| Compound | System | Theory | Remark | Binding energy of the Mo 3d5/2 photoemission line (zero at the Fermi level, calibrated using one measured line) [eV] | Molybdenum 3d5/2 core-electron binding energy shift (ΔCEBE) from the same level in the substrate [eV] |
|---|---|---|---|---|---|
| Mo(110)-(2×1)-O (θ = 1/2, 3-fold hollow sites) | surface Mo atom (bonded to O and 10 Mo, and to S of the adsorbate; 1.1 Å below the adsorbate-free surface's top heavy atom) beside intact adsorbed EtSH, at a coverage of 0.89/nm² | RPBE ΔSCF on r2SCAN+rVV10 geometries | its lab check passed, but had no case like this; at best metastable, as a reacted form is lower | 228.09 | 0.19 |